orthorhombic W₃TaTi₂N₆ [Pmm2], neutral Ta antisite on the W site (Ta_W) (site 2 of 2), supercell of 24 atoms | DFT-r2SCAN | average outward relaxation of the first-neighbor shell around the defect: 0.018 Å | maximum host-atom displacement Δr_max: 0.027 Å
hexagonal AlZn₇ [P6̄m2], neutral Al vacancy (V_Al), supercell of 48 atoms | DFT-r2SCAN | average outward relaxation of the first-neighbor shell around the defect: -0.121 Å | maximum host-atom displacement Δr_max: 0.189 Å
tetragonal Al₅W₂Ti [P4/mmm], neutral Ti vacancy (V_Ti), supercell of 32 atoms | DFT-r2SCAN | average outward relaxation of the first-neighbor shell around the defect: -0.053 Å | maximum host-atom displacement Δr_max: 0.057 Å
cubic Pd₃Sb₂S₂ [I2₁3], neutral Sb vacancy (V_Sb), supercell of 28 atoms | DFT-r2SCAN | average outward relaxation of the first-neighbor shell around the defect: 0.282 Å | maximum host-atom displacement Δr_max: 0.528 Å
Pd3Se [P1], neutral Se vacancy, 32-atom cell | DFT-r2SCAN | average outward relaxation of the first-neighbor shell around the defect: -0.138 Å | maximum host-atom displacement Δr_max: 0.547 Å
monoclinic Al₃In₂P₅ [Cm], neutral Al vacancy (V_Al) (site 1 of 3), supercell of 30 atoms | DFT-r2SCAN | average outward relaxation of the first-neighbor shell around the defect: -0.636 Å | maximum host-atom displacement Δr_max: 2.212 Å
trigonal SnW₃S₇Se [P3m1], neutral S vacancy (V_S) (site 3 of 7), supercell of 36 atoms | r2SCAN+rVV10 (remark: doubtful: the cells may differ in a second way, such as a distortion that only some of them made, so their differences needn't come from the stated change) | average outward relaxation of the first-neighbor shell around the defect: -0.050 Å | maximum host-atom displacement Δr_max: 1.783 Å
rhombohedral SnTiPb₂O₆ [R3], neutral Pb vacancy (V_Pb) (site 1 of 2), supercell of 30 atoms | DFT-r2SCAN | average outward relaxation of the first-neighbor shell around the defect: 0.125 Å | maximum host-atom displacement Δr_max: 1.265 Å
triclinic Ga₉Ag₃Sr [P1̄], neutral Ga vacancy (V_Ga) (5-fold site), supercell of 26 atoms | DFT-PBEsol (remark: doubtful: the result may have an error that comes from the set-up or the analysis) | average outward relaxation of the first-neighbor shell around the defect: -0.050 Å
tetragonal AlZr₂Mg [P4/mmm], neutral Al antisite on the Mg site (Al_Mg), supercell of 36 atoms | DFT-r2SCAN | average outward relaxation of the first-neighbor shell around the defect: -0.045 Å | maximum host-atom displacement Δr_max: 0.058 Å
Ti3Co2Pd2As4 [Pm], neutral Pd vacancy (10-fold site), 33-atom cell | DFT-r2SCAN | average outward relaxation of the first-neighbor shell around the defect: -0.041 Å | maximum host-atom displacement Δr_max: 0.134 Å
trigonal Mo₂TaSi₂C₅ [P3m1], neutral C vacancy (V_C) (site 2 of 5), supercell of 40 atoms | DFT-r2SCAN | average outward relaxation of the first-neighbor shell around the defect: -0.023 Å | maximum host-atom displacement Δr_max: 0.427 Å
rhombohedral Pd₃Se₂ [R32], neutral Pd antisite on the Se site (Pd_Se), supercell of 45 atoms | DFT-r2SCAN | average outward relaxation of the first-neighbor shell around the defect: 0.042 Å | maximum host-atom displacement Δr_max: 0.166 Å
SrCa2LaIr [P4/mmm], neutral Ca vacancy (site 2 of 2), 30-atom cell | DFT-r2SCAN | average outward relaxation of the first-neighbor shell around the defect: -0.270 Å | maximum host-atom displacement Δr_max: 2.033 Å
NaAgC2 [P4/mmm], neutral Ag-on-Na antisite, 32-atom cell | DFT-r2SCAN | average outward relaxation of the first-neighbor shell around the defect: -0.048 Å | maximum host-atom displacement Δr_max: 0.050 Å
Ti2TaMo6 [C2/m], neutral Ti vacancy, 27-atom cell | DFT-r2SCAN | average outward relaxation of the first-neighbor shell around the defect: -0.019 Å | maximum host-atom displacement Δr_max: 0.168 Å
Ac2NOCl [P3m1], neutral Ac vacancy (next to 1 N and 3 O), 30-atom cell | DFT-r2SCAN | average outward relaxation of the first-neighbor shell around the defect: 0.475 Å | maximum host-atom displacement Δr_max: 0.482 Å
monoclinic Cd₃MgTe₄ [Pm], neutral Mg vacancy (V_Mg), supercell of 32 atoms | DFT-r2SCAN | average outward relaxation of the first-neighbor shell around the defect: -0.200 Å | maximum host-atom displacement Δr_max: 0.251 Å
monoclinic TaSnTiS₆ [Cm], neutral S vacancy (V_S) (next to 1 Ta and 2 Ti), supercell of 27 atoms | r2SCAN+D3(BJ) | average outward relaxation of the first-neighbor shell around the defect: 0.393 Å | maximum host-atom displacement Δr_max: 0.467 Å
cubic Ti₃ScSr₄O₁₂ [Im3̄m], neutral Sc antisite on the Ti site (Sc_Ti), supercell of 40 atoms | DFT-r2SCAN | average outward relaxation of the first-neighbor shell around the defect: 0.076 Å | maximum host-atom displacement Δr_max: 0.078 Å
trigonal Al₂Nb₅TiC₄ [P3̄m1], neutral Ti antisite on the Al site (Ti_Al), supercell of 48 atoms | DFT-r2SCAN | average outward relaxation of the first-neighbor shell around the defect: 0.017 Å | maximum host-atom displacement Δr_max: 0.055 Å
monoclinic Mo₈VNbSi₆ [C2], neutral Nb antisite on the Mo site (Nb_Mo), supercell of 32 atoms | DFT-r2SCAN | average outward relaxation of the first-neighbor shell around the defect: 0.010 Å | maximum host-atom displacement Δr_max: 0.051 Å
monoclinic SnSTe [C2], neutral S vacancy (V_S), supercell of 36 atoms | DFT-HSE06 | average outward relaxation of the first-neighbor shell around the defect: -0.394 Å | maximum host-atom displacement Δr_max: 0.568 Å
orthorhombic Sn₃CaSe₄ [Cmmm], neutral Sn vacancy (V_Sn) (site 2 of 2), supercell of 32 atoms | DFT-r2SCAN | average outward relaxation of the first-neighbor shell around the defect: 0.116 Å | maximum host-atom displacement Δr_max: 0.166 Å
Ge5Si5C2 [P1], neutral Ge vacancy (site 2 of 5), 48-atom cell | DFT-r2SCAN | average outward relaxation of the first-neighbor shell around the defect: -0.201 Å | maximum host-atom displacement Δr_max: 0.699 Å
rhombohedral NbZr₆C₇ [R3̄m], neutral C vacancy (V_C) (site 4 of 4), supercell of 42 atoms | DFT-r2SCAN | average outward relaxation of the first-neighbor shell around the defect: 0.105 Å | maximum host-atom displacement Δr_max: 0.105 Å
orthorhombic WRuO₅ [Pmma], neutral O vacancy (V_O) (next to 2 Ru and 1 W), supercell of 28 atoms | DFT-r2SCAN | average outward relaxation of the first-neighbor shell around the defect: -0.140 Å | maximum host-atom displacement Δr_max: 0.386 Å
hexagonal AuSrAs [P6̄m2], neutral As antisite on the Au site (As_Au), supercell of 24 atoms | DFT-r2SCAN | average outward relaxation of the first-neighbor shell around the defect: 0.145 Å | maximum host-atom displacement Δr_max: 0.145 Å
monoclinic Al₅P₃As₂ [C2], neutral P vacancy (V_P) (site 1 of 2), supercell of 30 atoms | DFT-HSE06 | average outward relaxation of the first-neighbor shell around the defect: -0.216 Å | maximum host-atom displacement Δr_max: 0.298 Å
trigonal WTa₄C₂N₃ [P3m1], neutral N antisite on the C site (N_C) (next to 6 Ta), supercell of 40 atoms | DFT-r2SCAN | average outward relaxation of the first-neighbor shell around the defect: 0.008 Å | maximum host-atom displacement Δr_max: 0.012 Å
monoclinic Co₃Se₄O₁₀Cl₂ [C2/m], neutral Se vacancy (V_Se), supercell of 38 atoms | DFT-r2SCAN | average outward relaxation of the first-neighbor shell around the defect: -0.052 Å | maximum host-atom displacement Δr_max: 1.451 Å
rhombohedral Ni₉LaMg₂ [R3̄m], neutral Ni vacancy (V_Ni) (site 1 of 3), supercell of 36 atoms | DFT-r2SCAN | average outward relaxation of the first-neighbor shell around the defect: -0.029 Å | maximum host-atom displacement Δr_max: 0.056 Å